First-principles data

formula	system	method	remark	quadrupole coupling C_Q of ⁶⁷Zn [MHz]
amorphous InGaZnO4 of low density (5.24 g/cm³)	Zn atom (bonded to 3 O at 1.84 to 1.95 Å), defect-free, quenched sample 5	HSE06 on r2SCAN geometries	such values missed their lab check; a learned potential made the glass	52.1